r2SCAN+rVV10 gives amorphous silicon calcium oxynitride (Si0.84Ca0.16O1.384N0.304) (remark: a learned potential made the glass) a harmonic specific heat at 100 K of 0.253 J g⁻¹ K⁻¹, a harmonic specific heat at 150 K of 0.403 J g⁻¹ K⁻¹, a harmonic specific heat at 200 K of 0.529 J g⁻¹ K⁻¹, a harmonic specific heat at 250 K of 0.635 J g⁻¹ K⁻¹, a harmonic specific heat at 300 K of 0.723 J g⁻¹ K⁻¹ and a harmonic specific heat at 400 K of 0.855 J g⁻¹ K⁻¹.
HSE06 predicts that Ta on Si's site in amorphous Si3N4 (mean over sites) (remark: this method failed its lab check in oxides; a learned potential made the glass) has an effective U for charge state 0 of 0.05 eV.